Calculated properties

Q: What does r2SCAN meta-GGA give for trigonal Fe2Co9Pd [P3m1] (uniaxial [0001] strain of +2%, laterally clamped)?
A: The net moment is 1.8 μB/atom.

Q: What does HSE06 hybrid DFT give for tetragonal Sr2ZnF6 [I4/mmm]?
A: The volume is 14 Å³/atom.

Q: What does GGA-PBEsol give for rhombohedral CaSbO3 [R-3]?
A: The onset of strong absorption (10 per μm) is 2.025 eV, the reflectance at 589 nm is 30.85 %, the refractive index at 589 nm is 3.323, the extinction coefficient at 589 nm is 0.731, the refractive index at 193 nm is 2.084 and the extinction coefficient at 193 nm is 1.080.

Q: What does r2SCAN meta-GGA give for monoclinic Cr3WTi2C6 [C2/m] (uniaxial [010] strain of -3%)?
A: The longest distance from Cr to its first shell of neighbours is 2.123 Å and the mean transverse strain is 0.738 %.

Q: What does HSEsol give for trigonal NaZnCoH6 [P312]?
A: The calculated band gap is 2.8 eV.

Task: estimate the rVV10 result for skippenite (Bi2Se2Te) (uniaxial [0001] strain of +2.4%).
Answer: hole mass (harmonic mean over directions) 0.213 m_e, energy relative to the unstrained cell 1.738 meV/atom and uniaxial stress, positive in tension 0.717 GPa

Task: estimate the rVV10 result for trigonal Pt2ZnAl2 [P-3m1] (at 8 GPa).
Answer: density of states within about 0.2 eV of the Fermi level 0.314 states/eV per atom

Q: What does HSE12s give for tetragonal Y2PdMn3Ga4 [P-4m2]?
A: The volume is 20 Å³/atom.

Q: What does HSE06 hybrid DFT give for CoNiAuAgSn4 [Cm]?
A: The density of states within about 0.2 eV of the Fermi level is 0.373 states/eV per atom.

Q: What does GGA-PBEsol give for monoclinic Sr2AgMg [P2_1/m]?
A: The volume is 34 Å³/atom.

Q: What does r2SCAN meta-GGA give for orthorhombic CdZr3O [Cmcm]?
A: The bulk modulus is 131 GPa.

Task: estimate the r2SCAN meta-GGA result for cubic In4Sn4SbP3 [P-43m].
Answer: energy of formation 0.4 eV/atom